Calculated properties

monoclinic TaPtS4 (No. 10); LDA (VWN); average DOS within approximately ±0.2 eV of the Fermi level: 0.532 states/eV per atom
rhombohedral GeVCSn (No. 160), at 4 GPa; rev-vdW-DF2 (remark: doubtful: the average over energy may be far from the value at the Fermi level itself, and can even change the other way); average DOS within approximately ±0.2 eV of the Fermi level: 0.588 states/eV per atom